Calculated properties

Within DFT-r2SCAN, an ordered alloy with magnesium at a site fraction x = 1/8 on the indium sublattice of InP (space group F-43m, cubic) (F-43m In7MgP8 simulation cell, zero net charge) (remark: good to about 1 Å³) is found to have a misfit volume per Mg solute atom with respect to the pure host of -3.2 Å3.